Computed values

GdDyCCl2 (P3m1) was studied in r²SCAN+rVV10, where its site-projected moment m(Gd), neglecting Dy-4f moments equals 6.95 μB and its site-projected moment m(C), neglecting Dy-4f moments equals -0.09 μB.